Computed values

* wurtzite AlN, Al vacancy defect next to a Si dopant on an Al site, charge 0, C1 symmetry, local vibrational mode: the only one, mainly a stretch of N-Si: r²SCAN harmonic vibrational frequency shift on substituting ³⁰Si for the defect's ²⁸Si -6.9 cm^-1, harmonic ¹⁴N → ¹⁵N isotope shift for an N atom 1.69 Å from the defect Si atom -22.0 cm^-1
* zincblende BAs, C dopant on an As site next to a C dopant on an As site, charge 0, Cs symmetry, local vibrational mode: the 2nd highest of 12 found about its light atoms: r²SCAN (remark: the structure may be metastable in r2SCAN; a nearby empty level may soften the modes too much; further local modes may be missing) change in harmonic wavenumber when both of the defect's carbon-12 atoms are replaced by carbon-13 -20.5 cm^-1, isotopic shift of the harmonic frequency on replacing ¹¹B with ¹⁰B at one site 1.63 Å from the C atom of the defect 10.8 cm^-1
* cubic diamond (C), C self-interstitial next to the C self-interstitial, charge -1, C1 symmetry, local vibrational mode: the 3rd highest of 9 found about its light atoms, mainly a stretch of C-C: r²SCAN change in harmonic wavenumber when both of the defect's carbon-12 atoms are replaced by carbon-13 -36.2 cm^-1, harmonic isotopic shift Δν relative to ¹²C on ¹³C labeling of a single site 1.35 Å from the C of the defect -24.3 cm^-1
* alpha-GaN, Fe dopant on a Ga site next to a B dopant on a Ga site, charge 0, C1 symmetry, local vibrational mode: the 5th highest of 7, in a phonon gap: r²SCAN (remark: its lab check passed, but had no case like this) Δω_harm (¹¹B→¹⁰B at defect B) 4.3 cm^-1
* diamond-cubic Ge (Fd-3m), In on Ge's site next to Si on Ge's site, at the measured lattice, charge -1, C3v symmetry, local vibrational mode: the highest of 2, 2-fold degenerate: r²SCAN harmonic vibrational frequency shift on substituting ³⁰Si for the defect's ²⁸Si -10.3 cm^-1
* zincblende InP (No. 216), O dopant on a P site next to a Be dopant on an In site, charge +2, Cs symmetry, local vibrational mode: the 2nd highest of 8 found about its light atoms: r²SCAN isotopic shift in harmonic frequency when the defect's ¹⁶O is replaced by ¹⁸O -13.2 cm^-1
* 2H-MoS2 (No. 194), C dopant on a S site next to a C dopant on a S site, 2H polytype, at the measured lattice, charge 0, D3h symmetry, local vibrational mode: the highest of 5, shared by the defect's C and C: r²SCAN change in harmonic wavenumber when both of the defect's carbon-12 atoms are replaced by carbon-13 -26.3 cm^-1
* monoclinic Ga2O3, O self-interstitial next to an Al dopant on a Ga site, charge 0, at a 6-fold site of Ga and a 3-fold site of O, C1 symmetry, local vibrational mode: the only one, mainly a stretch of O-O: r²SCAN (remark: its lab check passed, but had no case like this) isotopic shift in harmonic frequency when the defect's ¹⁶O is replaced by ¹⁸O -27.1 cm^-1, ν_harm(¹⁸O) − ν_harm(¹⁶O) for substitution of one oxygen atom 1.45 Å from the O of the defect -28.4 cm^-1
* cubic In2O3, Si dopant on an In site next to a F dopant on an O site, charge +2, C1 symmetry, local vibrational mode: the 3rd highest of 5: r²SCAN (remark: its lab check passed, but had no case like this) harmonic vibrational frequency shift on substituting ³⁰Si for the defect's ²⁸Si -8.3 cm^-1
* monoclinic ZrO2, Si dopant on a Zr site next to a N dopant on an O site, charge -1, at a 4-fold site of O, C1 symmetry, local vibrational mode: the 2nd highest of 3: r²SCAN (remark: its lab check passed, but had no case like this; may lie within the host's longitudinal optical band) harmonic vibrational frequency shift on substituting ³⁰Si for the defect's ²⁸Si -3.6 cm^-1, ν_harm(¹⁵N) − ν_harm(¹⁴N) for isotopic substitution of the defect N -3.0 cm^-1
* alpha-Al2O3 (No. 167), Y dopant on an Al site next to a C dopant on an Al site, charge -1, C1 symmetry, local vibrational mode: the 2nd highest of 2 found about its light atoms: r²SCAN (remark: its lab check passed, but had no case like this; the structure may be metastable in r2SCAN; may lie within the host's longitudinal optical band) Δω_harm (¹²C→¹³C at defect C) -14.4 cm^-1
* zinc-blende AlAs (F-43m), C on As's site next to interstitial H, charge -2, C2v symmetry, local vibrational mode: the 12th highest of 14, in a phonon gap: r²SCAN (remark: its lab check passed, but had no case like this) Δω_harm (¹²C→¹³C at defect C) -1.3 cm^-1
* HfO2 (No. 29), O self-interstitial next to H in an interstitial position, charge -3, C1 symmetry, local vibrational mode: the 2nd highest of 4: r²SCAN harmonic frequency shift on replacing the defect's hydrogen with deuterium -359.6 cm^-1, ν(H)/ν(D) (harmonic, H → D at the defect) 1.384
* hafnon (HfSiO4), Hf vacancy defect next to a Si-on-Hf antisite, charge -4, C2 symmetry, local vibrational mode: the 2nd highest of 3 found about its light atoms, in a phonon gap: r²SCAN (remark: its lab check passed, but had no case like this) harmonic vibrational frequency shift on substituting ³⁰Si for the defect's ²⁸Si -6.5 cm^-1
* zincblende Si0.5Ge0.5 (No. 216), O in an interstitial position next to O in an interstitial position, an ordered alloy, charge 0, Cs symmetry, local vibrational mode: the 2nd highest of 7, mainly a stretch of Si-O: r²SCAN harmonic isotopic frequency shift on replacing ¹⁶O with ¹⁸O at both O sites of the defect -40.5 cm^-1, harmonic frequency shift on substituting ³⁰Si for ²⁸Si at a neighboring site 1.61 Å from the defect O atom -7.7 cm^-1
* zinc-blende GaAs (F-43m), Mg on Ga's site next to interstitial H, charge 0, Cs symmetry, local vibrational mode: the 5th highest of 5, shared by the defect's Mg and H: r²SCAN (remark: the cell may be too small) Δω_harm (²⁴Mg → ²⁶Mg at the defect Mg) -4.0 cm^-1
* 4H-SiC, Mg dopant on a Si site next to a Ga dopant on a Si site, 4H polytype, charge -1, Cs symmetry, local vibrational mode: the highest of 3, mostly of atoms other than the defect's Mg, in a phonon gap: r²SCAN (remark: its lab check passed, but had no case like this; the ground state's spin is unsure) Δω_harm (²⁴Mg → ²⁶Mg at the defect Mg) -1.4 cm^-1, ¹²C→¹³C isotope shift of the harmonic frequency for one C atom 2.05 Å from the defect's Mg -14.7 cm^-1
* tungstenite (WS2) (No. 194), H in an interstitial position next to a W vacancy defect, 2H polytype, at the measured lattice, charge 0, Cs symmetry, local vibrational mode: the highest of 3, mainly a stretch of S-H: r²SCAN harmonic frequency shift on replacing the defect's hydrogen with deuterium -726.8 cm^-1, ν(H)/ν(D) (harmonic, H → D at the defect) 1.393, harmonic isotope shift for ³²S → ³⁴S at an S atom 1.35 Å from the defect's H -2.2 cm^-1
* wurtzite ZnO (P63mc), N on O's site next to S on O's site, charge +2, C1 symmetry, local vibrational mode: the 4th highest of 4, an asymmetric Zn-S-Zn stretch, in a phonon gap: r²SCAN (remark: its lab check passed, but had no case like this) ν_harm(¹⁵N) − ν_harm(¹⁴N) for isotopic substitution of the defect N -0.4 cm^-1, Δω_harm (³²S → ³⁴S, defect S atom) -2.8 cm^-1
* tetragonal GeO2, H in an interstitial position next to an As dopant on a Ge site, charge 0, C1 symmetry, local vibrational mode: the 2nd highest of 2, a bend or wag of H across its bond to O: r²SCAN harmonic frequency shift on replacing the defect's hydrogen with deuterium -354.7 cm^-1, ν(H)/ν(D) (harmonic, H → D at the defect) 1.369, harmonic isotopic shift on replacing ¹⁶O with ¹⁸O at a site 0.98 Å from the defect's H -2.6 cm^-1
* cubic Y2O3 (No. 206), H in an interstitial position next to a Hf dopant on an Y site, charge -1, C1 symmetry, local vibrational mode: the highest of 3: r²SCAN harmonic frequency shift on replacing the defect's hydrogen with deuterium -333.3 cm^-1, ν(H)/ν(D) (harmonic, H → D at the defect) 1.397
* CaF2 (Fm-3m), O on F's site next to interstitial F, charge -1, C3v symmetry, local vibrational mode: the highest of 3, shared by the defect's O and F: r²SCAN isotopic shift in harmonic frequency when the defect's ¹⁶O is replaced by ¹⁸O -16.9 cm^-1, isotope shift of the harmonic wavenumber (⁴⁴Ca in place of ⁴⁰Ca at a Ca 2.32 Å from the defect's O) -0.5 cm-1